First-principles data

r²SCAN predicts that amorphous Zr0.91La0.09Ox (remark: a learned potential made the glass) has a static dielectric constant of 24.188. r²SCAN predicts that amorphous In0.49Ga0.22Zn0.22Sn0.07Ox (remark: a learned potential made the glass) has a static dielectric constant of 13.994. r²SCAN gives amorphous Si74N26 at 2.535 g/cm³ (remark: a learned potential made the glass) a static dielectric constant of 14.030. r²SCAN predicts that amorphous Si0.95Zn0.05Ox (remark: a learned potential made the glass) has a static dielectric constant of 4.111. r²SCAN gives amorphous Ge36Te39S25 (remark: a learned potential made the glass) a static dielectric constant of 17.824. r²SCAN predicts that amorphous silicon tellurium oxide (Te/(Si+Te) = 0.24) (remark: a learned potential made the glass) has a static dielectric constant of 5.801. r²SCAN predicts that amorphous Si0.7B0.15La0.15Ox (remark: a learned potential made the glass) has a static dielectric constant of 6.305. r²SCAN+rVV10 gives amorphous As17Sb13Se70 (remark: a learned potential made the glass) a static dielectric constant of 17.0. r²SCAN gives amorphous Ta0.91W0.09Ox (remark: a learned potential made the glass) a static dielectric constant of 18.213. r²SCAN predicts that amorphous aluminum silicon oxynitride (Al0.75Si0.25O1.371N0.169) (remark: a learned potential made the glass) has a static dielectric constant of 7.548. r²SCAN predicts that amorphous HfSiOx (Hf:Si = 71:29) (remark: a learned potential made the glass) has a static dielectric constant of 13.412. r²SCAN gives amorphous B49Sr27Si24 oxide (remark: a learned potential made the glass) a static dielectric constant of 6.771.